When the (10-1) surface of Ba2MgO3 in C2/c is calculated with r2SCAN, the specific surface energy is 0.7 J/m^2. We ran r2SCAN on Zn$_{2}$GaAsN$_{4}$ in I$\bar{4}$2m, no. 121 and found that its rigidity modulus is 98 GPa and its Young's modulus is 249 GPa. We ran r2SCAN on Ba2Ca3O5 in C2/m and found that its ρ is 4.75 g/cm3, its E$_{compound}$ − E$_{competing}$ phases is 55 meV/atom and its cohesive energy per atom is 5.43 eV/atom. We ran r2SCAN on CsLiMgCl4 in P63 and found that its formation energy is -2.2 eV/atom.